Within r2SCAN+rVV10, RbHfSe2F (space group P21/m) is found to have an average QTAIM charge of Rb of 0.85 e, an average QTAIM charge of Hf of 2.28 e, an average QTAIM charge of Se of -1.18 e and an average QTAIM charge of F of -0.78 e.
Zr2Ga (space group P-62m) was studied in r2SCAN meta-GGA, where its average QTAIM charge of Zr equals 0.92 e and its average QTAIM charge of Ga equals -1.84 e.
Within r2SCAN meta-GGA, TlRuS₂O₈ (space group R3̄) is found to have an average QTAIM charge of Tl of 0.89 e, an average QTAIM charge of Ru of 1.73 e, an average QTAIM charge of S of 4.05 e and an average QTAIM charge of O of -1.34 e.
Within r2SCAN meta-GGA, Zn₇Ni₂Ca₃ (space group R3̄m) is found to have an average QTAIM charge of Ca of 1.31 e, an average QTAIM charge of Ni of -0.47 e and an average QTAIM charge of Zn of -0.43 e.
Within r2SCAN+rVV10, SnAgSbTe₃ (space group P2₁/m) is found to have an average QTAIM charge of Ag of 0.10 e, an average QTAIM charge of Sn of 0.71 e, an average QTAIM charge of Sb of 0.61 e and an average QTAIM charge of Te of -0.47 e.
PdIrHf₄ (space group P4/mcc) was studied in r2SCAN meta-GGA, where its average QTAIM charge of Hf equals 1.04 e, its average QTAIM charge of Ir equals -2.39 e and its average QTAIM charge of Pd equals -1.75 e.
BiAu₂Ca₅ (space group I4/mcm) was studied in r2SCAN meta-GGA, where its average QTAIM charge of Ca equals 1.30 e, its average QTAIM charge of Au equals -2.08 e and its average QTAIM charge of Bi equals -2.32 e.
CuPdMgSc (space group F4̄3m) was studied in r2SCAN meta-GGA, where its average QTAIM charge of Sc equals 1.57 e, its average QTAIM charge of Mg equals 1.55 e, its average QTAIM charge of Pd equals -1.92 e and its average QTAIM charge of Cu equals -1.20 e.
ZnRh₂V (space group P4/mmm) was studied in r2SCAN meta-GGA, where its average QTAIM charge of V equals 1.23 e, its average QTAIM charge of Rh equals -0.79 e and its average QTAIM charge of Zn equals 0.34 e.
AlNbRu₂ (space group P4/mmm) was studied in r2SCAN meta-GGA, where its average QTAIM charge of Ru equals -1.60 e, its average QTAIM charge of Nb equals 1.31 e and its average QTAIM charge of Al equals 1.90 e.
Sc2HfNi4Ge2Si2 (space group Immm) was studied in r2SCAN meta-GGA, where its average QTAIM charge of Sc equals 1.57 e, its average QTAIM charge of Hf equals 1.61 e, its average QTAIM charge of Ni equals -0.53 e, its average QTAIM charge of Ge equals -1.13 e and its average QTAIM charge of Si equals -0.19 e.
Pt₂W (space group Cmcm) was studied in r2SCAN meta-GGA, where its average QTAIM charge of W equals 1.20 e and its average QTAIM charge of Pt equals -0.60 e.
Within r2SCAN meta-GGA, Zn₃LiRbO₄ (space group Cm) is found to have an average QTAIM charge of Rb of 0.81 e, an average QTAIM charge of Li of 0.89 e, an average QTAIM charge of Zn of 1.24 e and an average QTAIM charge of O of -1.36 e.
Rb2Ta3Cl9 (space group C2/m) was studied in r2SCAN+rVV10, where its average QTAIM charge of Rb equals 0.87 e, its average QTAIM charge of Ta equals 1.43 e and its average QTAIM charge of Cl equals -0.67 e.
Within r2SCAN meta-GGA, Pd3Se (space group Cmcm) is found to have an average QTAIM charge of Pd of 0.04 e and an average QTAIM charge of Se of -0.13 e.
In₃K₂CsBr₆ (space group C2/m) was studied in r2SCAN+rVV10, where its average QTAIM charge of Cs equals 0.81 e, its average QTAIM charge of K equals 0.84 e, its average QTAIM charge of In equals 0.70 e and its average QTAIM charge of Br equals -0.76 e.